Calculations on an amorphous Ga0.7Si0.3O1.65/gallium nitride stack with r2SCAN with hybrid band edges (remark: a learned potential made the glass) yield a valence band offset (barrier for holes) of 1.38 eV.